Crystal; Symmetry; Case; Method; Remark; Result
CdSiP2 chalcopyrite; -; Ta-for-Cd substitution, substituted fraction x = 1/10; DFT-r2SCAN; -; substitution energy 2.01 eV
tetragonal La8Ge5Sb; I-4; neutral native La interstitial, 28-atom cell, chemical potentials of the pure elements; DFT-r2SCAN; -; formation enthalpy 1.95 eV
trigonal Sc3Pd2In4; P3; Hf-for-Sc substitution, substituted fraction x = 1/9; DFT-PBEsol; -; density of states within about 0.4 eV of the Fermi energy 0.446 states/eV per atom
cubic MnPdCu4; F-43m; neutral antisite Mn on the Pd sublattice, 24 atoms per supercell; PBEsol+DMFT; -; "largest screened d-shell local moment in the paramagnetic phase 3.860 Bohr magnetons; largest instantaneous d-shell magnetic moment 3.947 Bohr magnetons"
monoclinic Mn3Rh2Se8; C2/m; -; r2SCAN+rVV10; "not the ground state; doubtful: it includes the strain energy of another functional's geometry"; E_form -0.61 eV per atom
tetragonal SnHg3Se4(100); I-42m; 12.5 Å thick; DFT-HSE06; -; calculated band gap 1.12 eV
Ag3GaAl2; Pmmn; (010) surface, 17.5 Å film; r2SCAN-L; doubtful: it includes the strain energy of another functional's geometry; γ_surf 0.86 J/m2
orthorhombic PtAuAg2; Pmm2; neutral Ag vacancy (next to 6 Ag, 4 Au and 2 Pt), 32-atom cell, chemical potentials of the pure elements; MACE-MPA-0 (machine-learned potential); -; formation enthalpy 0.89 eV
Rb2NaCuF6; Fm-3m; -; DFT-HSE06; -; calculated band gap 3.60 eV
triclinic Al3Ga5N4P4; P1; -; DFT-HSE06; -; ⟨dNN⟩ for Al 1.922 Å
monoclinic InAl3P2As2(010); Cm; 8.0 Å thick; DFT-PBEsol; -; ionization energy 5.49 eV
cubic Cs2NaAlF6; Fm-3m; -; DFT-PBEsol; -; "calculated max. energy gap near EF 6.989 eV; calculated E_LUMO − E_HOMO 6.989 eV"
tetragonal KCl2F; P4/mmm; -; DFT-r2SCAN; -; calculated band gap 2.63 eV
LiNbO2; P63/mmc; -; DFT-HSE06; -; "calculated max. energy gap near EF 2.603 eV; calculated E_LUMO − E_HOMO 2.425 eV"
hexagonal WSi2; P6222; Sb substituting for Si, 1 in 18; MS0; doubtful: it includes the strain energy of another functional's geometry; substitution energy 2.96 eV
Hf3TiS3Se5; Pm; sheet, 2 layers; rVV10; -; cleavage energy 0.42 J/m2